compound & system & method & remark & result \\
\hline
distorted cubic TaN(100), bare & reaction BuSH → SBu* + H* (by S-H scission, with the H going to the surface's N; BuSH = butanethiol), surface cell area 1.54 nm², p = 10 Pa & transition-state theory on r²SCAN+rVV10 & this method missed its lab check on sticking probabilities; a structure isn't fully relaxed; its electronic state is in doubt; the ideal slab's distortion is peculiar to this cell; the product can fall back, so it assumes a further step that takes 1 s; with estimated vibrations & log10(r$_{net}$ / s⁻¹) per site at 150 °C, competing reactions neglected 1.4; log10(r$_{net}$ / s⁻¹) per site at 250 °C, competing reactions neglected -0.1; log10(r$_{net}$ / s⁻¹) per site at 350 °C, competing reactions neglected -2.3; log10(r$_{net}$ / s⁻¹) per site at 450 °C, competing reactions neglected -3.9 \\
a-SiO$_2$ with a surface OH coverage of 4.1 per nm² & reaction O-[C3H9Si]* + Ir(MeCp)(chd) → O-Ir(chd)* + [C3H9Si]MeCp (Ir(MeCp)(chd) = (1,3-cyclohexadiene)(methylcyclopentadienyl)iridium) at a full inhibitor layer of (dimethylamino)trimethylsilane (bound by SiMe3(NMe2) + H* → SiC3H9* + C2H7N; 2.8 per nm²), less one molecule per cell,, surface cell area 1.45 nm², p = 10 Pa & transition-state theory on r²SCAN+rVV10 & not checked against measurements; from a constrained structure, not a true saddle; one patch of a glass that a learned potential made; the final products' energy is unknown; the slab has a lower form; with estimated vibrations & log10(r$_{net}$ / s⁻¹) per site at 150 °C, competing reactions neglected -34.4; log10(r$_{net}$ / s⁻¹) per site at 250 °C, competing reactions neglected -28.2; log10(r$_{net}$ / s⁻¹) per site at 350 °C, competing reactions neglected -23.9 \\